At the GGA-PBEsol level, bcc titanium shows a D(E) averaged from about 0.2 eV below to about 0.2 eV above E$_{F}$ of 2.144 states/eV per atom, an average band velocity magnitude at E$_{F}$ of 3.124 10⁵ m/s and a total energy with respect to the face-centered cubic phase of 47.75 meV/atom.
According to GGA-PBEsol, Zr$_{2}$CoNiSi$_{4}$ (Pm) has a D(E) averaged from about 0.2 eV below to about 0.2 eV above E$_{F}$ of 0.348 states/eV per atom.
At the rVV10 level, TaSiGe$_{2}$ (P$\bar{4}$m2) shows a D(E) averaged from about 0.2 eV below to about 0.2 eV above E$_{F}$ of 0.786 states/eV per atom.
According to GGA-PBEsol, cubic Laves phase ZrMo$_{2}$ (under biaxial strain of +0.8% in the (001) plane) has a D(E) averaged from about 0.2 eV below to about 0.2 eV above E$_{F}$ of 0.551 states/eV per atom, an elastic strain energy of 1.776 meV/atom and an average in-plane stress (tensile positive) of 1.914 GPa.